First-principles data

optB86b-vdW run on monolayer SnSe2 on a polar monolayer of CuInP2Se6, √3×√3 on 1×1 cells, rotated by 30°, the polar layer strained to fit, as the polar layer's dipole switches from away from SnSe2 to toward it (remark: not checked against measurements; sensitive to the choice of valence shells) finished: energy change per unit area = -0.88 meV/Å²
optB86b-vdW run on vertical stack of monolayer PtSe2 (top) and polar monolayer CuBiP2Se6 (bottom), √3×√3 on 1×1 cells, rotated by 30°, the polar layer strained to fit, as the polar layer's dipole switches from away from PtSe2 to toward it (remark: not checked against measurements; sensitive to the choice of valence shells) finished: energy change per unit area = -0.35 meV/Å²
rev-vdW-DF2 run on polar α-In2Se3-type monolayer Al2Se3 covered with a monolayer of ZrS2, 1×1 on 1×1 cells, the polar layer strained to fit, as the polar layer's dipole switches from away from ZrS2 to toward it (remark: not checked against measurements; rough, as the gap is nearly or fully closed; sensitive to the choice of valence shells) finished: energy change per unit area = -1.35 meV/Å²